DFT results

formula; space group; system; theory; remark; midgap formation energy [eV]
CaZn₃O₄; Cm, #8; native Ca interstitial, in the growth that favours it most; r2SCAN with HSE06 band edges; further charges may be stable; 0.10
Hf₃O₃N₂; Cmcm, #63; Al-on-Hf substitution, site 4c at 0 0.19 0.25, in the growth that favours it most; r2SCAN with HSE06 band edges; further charges may be stable; 1.90
NdEr₃S₆; P2₁/m, #11; native Nd interstitial, in the growth that favours it most; r2SCAN with HSE06 band edges; further charges may be stable; 0.45
ThOSe; P4/nmm, #129; Nb-on-Th substitution, in the growth that favours it most; r2SCAN with HSE06 band edges; -; 2.24
monoclinic Y2O3; C2/m; Ca on Y's site, site 4i at 0.19 0 0.14, in the growth that favours it most; r2SCAN with HSE06 band edges; -; -0.40
Hf₂ON₂; I4/mmm, #139; N on the O site, in the growth that favours it most; r2SCAN with HSE06 band edges; -; 1.57
Zn₄V₂O₉; P2₁, #4; Si-on-vanadium substitution, site 2a at 0.36 0.19 0.52, in the growth that favours it most; r2SCAN with HSE06 band edges; -; 0.82
fergusonite LuNbO₄; -; Lu on the Nb site, in the growth that favours it most; r2SCAN with HSE06 band edges; -; 0.67